When Cs2V2O6·H2O (space group Pbcm) is calculated with r2SCAN shifted to the HSE06 gap, the refractive index extrapolated to infinite wavelength is 1.74, the electronic contribution to the dielectric constant is 3.03, the real refractive index (589 nm) is 1.78, the birefringence Δn at long wavelengths is 0.061, the birefringence at 589 nm is 0.062 and the Abbe number is 29.